LDA run on BiMnSe₃ (bismuth manganese selenide) (space group P2₁/m, monoclinic), (010) slab, 12.7 Å film finished: work function Φ = 5.02 eV
MS-PBEl run on YScAs (yttrium scandium arsenide) (space group P4/nmm, tetragonal), (100) slab, 4.1 Å film finished: work function Φ = 3.28 eV
r²SCAN run on intermetallic NbW (space group Fd-3m, cubic), (111) slab, 14.8 Å film finished: work function Φ = 3.58 eV
HSE06 run on WRh2 (space group I41/amd), (001) surface, 11.5 Å film finished: work function Φ = 4.99 eV
PBEsol run on Sc₆SiSe₅, film with its surfaces parallel to the (010) planes, about 12 Å thick ({110} on the underlying cubic axes), with Al for the outermost Sc finished: work function Φ = 4.55 eV
PBEsol run on CoB (cobalt monoboride) (space group Pnma, orthorhombic), (110) slab, 5.2 Å film finished: work function Φ = 5.23 eV
HISS run on intermetallic BaPdInSn₂ (space group I4mm, tetragonal), (100) slab, 4.8 Å film finished: work function Φ = 3.68 eV
r²SCAN run on Ni3B (space group Cmcm), (100) surface, 6.8 Å film finished: work function Φ = 4.79 eV
LDA run on intermetallic Ni₂InGa₂ (space group P-3m1, trigonal), (0001) slab, 9.7 Å film finished: work function Φ = 4.79 eV
rev-vdW-DF2 run on intermetallic Sr₃Al₂Sn₂ (space group Immm, orthorhombic), (100) slab, 8.9 Å film finished: work function Φ = 3.43 eV
TM run on ZrWMoN2 (space group Cc), (010) surface, 10.4 Å film finished: work function Φ = 3.37 eV
LDA run on Mg3Au2Zn2 (space group Cmmm), (100) surface, 10.1 Å film finished: work function Φ = 4.33 eV
N12 run on intermetallic Ta₃Mo₂ (space group I4/mmm, tetragonal), (110) slab, 9.1 Å film finished: work function Φ = 4.35 eV
r²SCAN run on ZnVO3 (space group Pnma), (001) surface, 10.1 Å film finished: work function Φ = 4.99 eV
PBEsol run on intermetallic Mo₆Cr₇ (space group R-3m, rhombohedral), (10-11) slab, 4.1 Å film (remark: doubtful) finished: work function Φ = 4.31 eV
r2SCAN+D3(BJ) run on MgTi₂C (magnesium titanium carbide) (space group R-3m, rhombohedral), (11-20) slab, 9.2 Å film finished: work function Φ = 3.32 eV